First-principles data

HSE06 hybrid DFT run on monoclinic ZrO2, Pt-on-Zr substitution, charge +1, spin 1/2, about C1 symmetry, nucleus: O with 3 Zr at 2.05 to 2.19 Å, 2.79 Å from the atom with the most spin finished: ¹⁷O principal hyperfine coupling constant (smallest in magnitude) = -0.02 MHz, ¹⁷O A-tensor eigenvalue of intermediate magnitude = -0.23 MHz, ¹⁷O HFC principal value Aii (greatest in magnitude) = -14.8 MHz, core-polarization contribution to the ¹⁷O isotropic hyperfine coupling constant = 4.00 MHz
HSE06 hybrid DFT run on α-Al2O3 [R-3c], Ag on Al's site, charge -1, spin 1/2, about C1 symmetry, nucleus: O with 3 Al at 1.83 to 1.97 Å and 1 Ag at 2.17 Å, 2.17 Å from the atom with the most spin finished: ¹⁷O principal hyperfine coupling constant (smallest in magnitude) = -35.2 MHz, ¹⁷O A-tensor eigenvalue of intermediate magnitude = -35.3 MHz, ¹⁷O HFC principal value Aii (greatest in magnitude) = -106 MHz, core-polarization contribution to the ¹⁷O isotropic hyperfine coupling constant = 19.2 MHz
HSE06 hybrid DFT run on monoclinic HfO2, Sn–Ti defect pair (Sn_Hf–Ti_Hf), charge -1, spin 1/2, about C1 symmetry, nucleus: O with 3 Hf at 2.11 to 2.22 Å and 1 Ti at 2.19 Å, 2.19 Å from the atom with the most spin finished: ¹⁷O principal hyperfine coupling constant (smallest in magnitude) = -2.05 MHz, ¹⁷O A-tensor eigenvalue of intermediate magnitude = 2.72 MHz, ¹⁷O HFC principal value Aii (greatest in magnitude) = 3.55 MHz, core-polarization contribution to the ¹⁷O isotropic hyperfine coupling constant = 0.16 MHz
HSE06 hybrid DFT run on MgO, N–Ti defect pair (N_O–Ti_Mg), charge +2, spin 1/2, about C2v symmetry, nucleus: O with 6 Mg at 2.09 to 2.16 Å, 2.91 Å from the atom with the most spin, mean of 2 alike finished: ¹⁷O principal hyperfine coupling constant (smallest in magnitude) = -1.10 MHz, ¹⁷O A-tensor eigenvalue of intermediate magnitude = -1.10 MHz, ¹⁷O HFC principal value Aii (greatest in magnitude) = -29.3 MHz, core-polarization contribution to the ¹⁷O isotropic hyperfine coupling constant = 7.76 MHz
HSE06 hybrid DFT run on HfZrO4 [Pc], Al–Y defect pair (Al_Zr–Y_Zr), polar orthorhombic phase, Hf and Zr in alternate (001) planes, charge -1, spin 1/2, about C1 symmetry, nucleus: O with 1 Hf at 2.05 Å, 1 Zr at 2.12 Å and 1 Y at 2.14 Å, 2.93 Å from the atom with the most spin (remark: this charge is never the stable one) finished: ¹⁷O principal hyperfine coupling constant (smallest in magnitude) = -0.20 MHz, ¹⁷O A-tensor eigenvalue of intermediate magnitude = -0.32 MHz, ¹⁷O HFC principal value Aii (greatest in magnitude) = -11.4 MHz, core-polarization contribution to the ¹⁷O isotropic hyperfine coupling constant = 2.92 MHz
HSE06 hybrid DFT run on tetragonal GeO2, Co-on-Ge substitution, charge 0, spin 1/2, about D2h symmetry, nucleus: O with 3 Ge at 1.87 to 1.94 Å, 4.3 Å from the atom with the most spin, mean of 2 alike finished: ¹⁷O principal hyperfine coupling constant (smallest in magnitude) = -0.11 MHz, ¹⁷O A-tensor eigenvalue of intermediate magnitude = -0.49 MHz, ¹⁷O HFC principal value Aii (greatest in magnitude) = 1.98 MHz, core-polarization contribution to the ¹⁷O isotropic hyperfine coupling constant = -0.70 MHz
HSE06 hybrid DFT run on beta-Ga2O3 [C2/m], Bi-on-Ga substitution, charge +1, spin 1/2, on the Ga site with 6 O at a mean 2.00 Å, about Cs symmetry, nucleus: O with 3 Ga at 1.89 to 2.13 Å and 1 Bi at 2.20 Å, 2.2 Å from the atom with the most spin finished: ¹⁷O principal hyperfine coupling constant (smallest in magnitude) = -28.2 MHz, ¹⁷O A-tensor eigenvalue of intermediate magnitude = -28.2 MHz, ¹⁷O HFC principal value Aii (greatest in magnitude) = -80.9 MHz, core-polarization contribution to the ¹⁷O isotropic hyperfine coupling constant = 14.5 MHz